{"formula": "reduced-density amorphous InGaZnO4 (ρ = 4.75 g cm⁻³)", "case": "Ga atom (bonded to 4 O; 3.97 Å from the defect) at an O vacancy holding one H (charge +1; as H on metal; the missing O was bonded to 1 Ga and 2 Zn; nearest metals Ga at 1.8 Å, Zn at 2.1 Å, Zn at 2.8 Å, In at 3.1 Å and Ga at 3.7 Å)", "xc": "r2SCAN", "remark": "such values missed their lab check; a learned potential made the glass", "⁷¹Ga quadrupolar coupling constant C_Q [MHz]": 34.4, "EFG tensor asymmetry": 0.15}